Task: estimate the r2SCAN+rVV10 with HSE06 band edges result for Pm-3m Sr3BiN(100) on Fd-3m Si(100), fit 2.
Answer: valence-band edge of Sr₃BiN above that of Si 0.212 eV and conduction-band edge of Sr₃BiN above that of Si -0.179 eV

Task: estimate the r2SCAN+rVV10 with HSE06 band edges result for Sr₃GaN₃ (101̄1) (P6₃/m) on AgAlTe₂ (101) (I4̄2d).
Answer: valence-band edge of Sr₃GaN₃ above that of AgAlTe₂ 0.130 eV and conduction-band edge of Sr₃GaN₃ above that of AgAlTe₂ -0.411 eV